DFT results

1. melt-quenched amorphous InGaZnO4 (quench rate 270 K/ps), O atom (bonded to 2 Ga and 1 Zn; 3.43 Å from the defect) at interstitial H (charge -1; as a hydroxyl; nearest metals Zn at 2.4 Å, Zn at 2.5 Å, In at 2.7 Å, In at 2.8 Å and Ga at 3.2 Å): r2SCAN (remark: not checked against measurements; a learned potential made the glass; metals trap two of the electrons, and in HSE06 such forms are almost never as stable as charge +1; without the cell's charged background, about 0.2 eV higher per unit of positive charge; with the core hole its sign may differ) O 1s binding energy shift without final-state effects, relative to the O average in the defect-free film 0.04 eV, initial-state contribution to the O 1s binding energy shift, referenced to the same atom with no defect present 0.02 eV